Computed values

r2SCAN+rVV10 predicts that Ba1 Ga1 Ir1 [P4/nmm] has a reflectance (450 nm) of 46 %, a reflectance (550 nm) of 42 %, a reflectance (633 nm) of 50 % and a reflectance (650 nm) of 54 %.
r2SCAN gives In4 Mg1 Sr1 [Immm] a reflectance (450 nm) of 70 %, a reflectance (550 nm) of 68 %, a reflectance (633 nm) of 69 % and a reflectance (650 nm) of 68 %.
r2SCAN+rVV10 predicts that Pd1 Rh3 Se8 [C2/m] has a reflectance (450 nm) of 52 %, a reflectance (550 nm) of 52 %, a reflectance (633 nm) of 52 % and a reflectance (650 nm) of 52 %.
r2SCAN gives Al4 La2 Pt3 Si1 [P-4m2] a reflectance (450 nm) of 50 %, a reflectance (550 nm) of 50 %, a reflectance (633 nm) of 54 % and a reflectance (650 nm) of 55 %.
r2SCAN gives As3 S1 Sc4 [Cmmm] a reflectance (450 nm) of 38 %, a reflectance (550 nm) of 37 %, a reflectance (633 nm) of 35 % and a reflectance (650 nm) of 34 %.
r2SCAN predicts that UNpMnFe [F-43m] has a reflectance (450 nm) of 60 %, a reflectance (550 nm) of 65 %, a reflectance (633 nm) of 66 % and a reflectance (650 nm) of 65 %.
r2SCAN+rVV10 predicts that Rb6HgO2 [P-31m] has a reflectance (450 nm) of 7 %, a reflectance (550 nm) of 18 %, a reflectance (633 nm) of 17 % and a reflectance (650 nm) of 18 %.
r2SCAN gives As3 Se1 Y4 [I4/mmm] a reflectance (450 nm) of 33 %, a reflectance (550 nm) of 31 %, a reflectance (633 nm) of 28 % and a reflectance (650 nm) of 28 %.